{"formula": "defect chalcopyrite HgIn2Te4", "sg": "I-4", "xc": "r²SCAN, of the electrons alone, at long wavelengths", "optical birefringence": 0.024, "RI": 3.075}
{"formula": "BaMg2Se3", "sg": "Cmcm", "xc": "r²SCAN, of the electrons alone, at long wavelengths", "optical birefringence": 0.039, "RI": 2.310}
{"formula": "SiNCl", "sg": "Pca2₁, orthorhombic", "xc": "r²SCAN, of the electrons alone, at long wavelengths", "optical birefringence": 0.021, "RI": 1.712}
{"formula": "Rb₂Ti₆O₁₃ (rubidium hexatitanate)", "sg": "C2/m, monoclinic", "xc": "r²SCANh, of the electrons alone, at long wavelengths", "optical birefringence": 0.204, "RI": 2.130}
{"formula": "thortveitite-type indium disilicate", "xc": "HSE06, of the electrons alone, at long wavelengths", "optical birefringence": 0.073, "RI": 1.763}
{"formula": "Mg₅Te₄S", "sg": "I4̄m2, tetragonal", "xc": "HSEsol, of the electrons alone, at long wavelengths", "optical birefringence": 0.015, "RI": 2.208}
{"formula": "LiNbO3-type magnesium metastannate", "xc": "r²SCANh, of the electrons alone, at long wavelengths", "optical birefringence": 0.007, "RI": 1.891}
{"formula": "TlSe-type thallium indium ditelluride", "xc": "r²SCAN, of the electrons alone, at long wavelengths", "optical birefringence": 0.184, "RI": 3.252}
{"formula": "zinc silicate-IV", "xc": "r²SCAN, of the electrons alone, at long wavelengths", "optical birefringence": 0.027, "RI": 1.787, "experiment": "Zn2SiO4 (willemite, R-3): size of the birefringence = 0.03 (at 589 nm), refractive index = 1.69 (at 589 nm, single value)"}
{"formula": "WIn₆O₁₂", "sg": "R3̄, rhombohedral", "xc": "r²SCANh, of the electrons alone, at long wavelengths", "optical birefringence": 0.056, "RI": 2.126}
{"formula": "AlLu₃O₆", "sg": "Cmc2₁, orthorhombic", "xc": "r²SCAN, of the electrons alone, at long wavelengths", "optical birefringence": 0.020, "RI": 1.945}
{"formula": "wurtzite-stannite ZnAg₂GeS₄", "xc": "r²SCAN, of the electrons alone, at long wavelengths", "optical birefringence": 0.110, "RI": 2.515}
{"formula": "Ba2HgO2I2", "sg": "C2/m", "xc": "HSEsol, of the electrons alone, at long wavelengths", "optical birefringence": 0.077, "RI": 2.021}
{"formula": "Ruddlesden–Popper Ti₂Sr₃O₇", "sg": "I4/mmm, tetragonal", "xc": "PBE0, of the electrons alone, at long wavelengths", "optical birefringence": 0.022, "RI": 2.105}
{"formula": "Ga₄TeSe₃", "sg": "Cm, monoclinic", "xc": "r²SCAN, of the electrons alone, at long wavelengths", "optical birefringence": 0.343, "RI": 2.698}
{"formula": "SnPb₇Te₈", "sg": "Fm3̄m, cubic", "xc": "r²SCAN, of the electrons alone, at long wavelengths", "optical birefringence": 0.000, "RI": 5.047}
{"formula": "marcasite-type ruthenium ditelluride", "xc": "r²SCANh, of the electrons alone, at long wavelengths", "optical birefringence": 0.409, "RI": 3.921}
{"formula": "Gd2MoO6", "sg": "C2/c", "xc": "HSE06, on the structure from r²SCAN+U, of the electrons alone, at long wavelengths", "optical birefringence": 0.074, "RI": 2.055}
{"formula": "ScSbSe₃", "sg": "R3m, rhombohedral", "xc": "r²SCAN, of the electrons alone, at long wavelengths", "optical birefringence": 0.732, "RI": 3.483}
{"formula": "Al₅Sb₃Te₃", "sg": "Pmm2, orthorhombic", "xc": "r²SCANh, of the electrons alone, at long wavelengths", "optical birefringence": 0.009, "RI": 2.835}
{"formula": "Mg₂V₂O₇ (magnesium pyrovanadate)", "sg": "C2/c, monoclinic", "xc": "HSE06, of the electrons alone, at long wavelengths", "optical birefringence": 0.064, "RI": 1.772}
{"formula": "orthorhombic neodymium orthoferrite", "xc": "HSE06, on the structure from r²SCAN+U, of the electrons alone, at long wavelengths", "optical birefringence": 0.027, "RI": 2.266, "experiment": "size of the birefringence = 0.08 (single crystal, at 0-2.0 THz, between a and c axes, negligible temperature dependence, THz time-domain spectroscopy)"}
{"formula": "InGaSe3", "sg": "P61", "xc": "r²SCANh, of the electrons alone, at long wavelengths", "optical birefringence": 0.020, "RI": 2.517}
{"formula": "TiSmO₃Cl", "sg": "C2/m, monoclinic", "xc": "HSE06, of the electrons alone, at long wavelengths", "optical birefringence": 0.089, "RI": 2.001}